{"compound": "monoclinic SnGeSi10", "space_group": "Cm, No. 8", "system": "[001]–[010] shear strain: +0.75%", "method": "GGA-PBE", "⟨d_NN⟩ [Å]": 2.382, "shortest Sn–neighbor distance in the first coordination shell [Å]": 2.526, "maximum first-shell bond length around tin [Å]": 2.580}
{"compound": "monoclinic AlRhCo2", "space_group": "P2/m, No. 10", "system": "constrained to the IrRhCo2 lattice", "method": "GGA-PBEsol", "⟨d_NN⟩ [Å]": 2.502, "Al-site bond length averaged over the 14 nearest neighbours [Å]": 2.740}
{"compound": "rhombohedral AgMo3", "space_group": "R-3m, No. 166", "system": "constrained to the CoMo3 lattice", "method": "GGA-PBE", "⟨d_NN⟩ [Å]": 2.669, "Ag-site bond length averaged over the 8 nearest neighbours [Å]": 2.674}
{"compound": "orthorhombic Mn3B", "space_group": "Cmcm, No. 63", "system": "constrained to the Re3B lattice", "method": "GGA-PBE", "⟨d_NN⟩ [Å]": 2.187, "Mn-site bond length averaged over the 2 nearest neighbours [Å]": 2.194}
{"compound": "monoclinic BaSr2Sn3O6", "space_group": "C2, No. 5", "system": "(001)-plane biaxial strain: -3.6%, cell clamped out of plane", "method": "r²SCAN", "⟨d_NN⟩ [Å]": 2.175, "shortest O–neighbor distance in the first coordination shell [Å]": 2.033, "maximum first-shell bond length around oxygen [Å]": 2.515}
{"compound": "Pb2ZrNbO6", "space_group": "P4/mmm", "system": "+3% uniaxial strain along [110], other dimensions held", "method": "GGA-PBEsol", "⟨d_NN⟩ [Å]": 2.213, "shortest Nb–neighbor distance in the first coordination shell [Å]": 1.983, "maximum first-shell bond length around niobium [Å]": 2.078}
{"compound": "orthorhombic MgNi2AgGe2", "space_group": "Pmn21, No. 31", "system": "[100]–[010] shear strain: +2.25%", "method": "GGA-PBE", "⟨d_NN⟩ [Å]": 2.513, "shortest Ag–neighbor distance in the first coordination shell [Å]": 2.760, "maximum first-shell bond length around silver [Å]": 3.526}
{"compound": "InAl3N4", "space_group": "Pm", "system": "on the lattice of InGa3N4", "method": "GGA-PBE", "⟨d_NN⟩ [Å]": 1.973, "Al-site bond length averaged over the 4 nearest neighbours [Å]": 1.979}
{"compound": "tetragonal SrPdF4", "space_group": "I4/mcm, No. 140", "system": "constrained to the BaPdF4 lattice", "method": "GGA-PBE", "⟨d_NN⟩ [Å]": 2.148, "Sr-site bond length averaged over the 8 nearest neighbours [Å]": 2.692}
{"compound": "ordered Hf0.5Ti0.5Se2", "system": "nanosheet, constrained to the HfZrSe4 lattice", "method": "GGA-PBEsol", "⟨d_NN⟩ [Å]": 2.596, "geometric thickness (center to center of the outermost atoms) [Å]": 3.041, "Ti-site bond length averaged over the 6 nearest neighbours [Å]": 2.585}
{"compound": "tetragonal WO2", "space_group": "P42/mnm, No. 136", "system": "constrained to the MnO2 lattice", "method": "GGA-PBE", "⟨d_NN⟩ [Å]": 1.843, "W-site bond length averaged over the 6 nearest neighbours [Å]": 1.903}
{"compound": "Cd5S3Se2", "space_group": "R3m", "system": "+1.5% uniaxial strain along [0001], other dimensions held", "method": "GGA-PBEsol", "⟨d_NN⟩ [Å]": 2.569, "shortest S–neighbor distance in the first coordination shell [Å]": 2.540, "maximum first-shell bond length around sulfur [Å]": 2.558}
{"compound": "tetragonal TaP", "space_group": "I41md, No. 109", "system": "[100]–[001] shear strain: +1.12%", "method": "GGA-PBEsol", "⟨d_NN⟩ [Å]": 2.506, "shortest P–neighbor distance in the first coordination shell [Å]": 2.501, "maximum first-shell bond length around phosphorus [Å]": 2.521}
{"compound": "monoclinic In3Ga2AlAs6", "space_group": "Cm, No. 8", "system": "constrained to the In3Ga2AlSb6 lattice", "method": "r²SCAN", "⟨d_NN⟩ [Å]": 2.709, "As-site bond length averaged over the 4 nearest neighbours [Å]": 2.752}
{"compound": "hexagonal SrAlGe", "space_group": "P-6m2, No. 187", "system": "constrained to the BaAlGe lattice", "method": "GGA-PBEsol", "⟨d_NN⟩ [Å]": 2.855, "Sr-site bond length averaged over the 12 nearest neighbours [Å]": 3.561}
{"compound": "Fe2OSe", "space_group": "R-3m", "system": "on the lattice of Cd2OSe", "method": "GGA-PBEsol", "⟨d_NN⟩ [Å]": 2.471, "Fe-site bond length averaged over the 6 nearest neighbours [Å]": 2.563}